Computed values

## SrLaGa4 (P6/mmm)
revTPSS results
density: 5.77 g/cm³
states at Fermi level: 0.32 per eV per atom

## Bi8NiO28Si7 (P1)
r²SCAN results
density: 6.57 g/cm³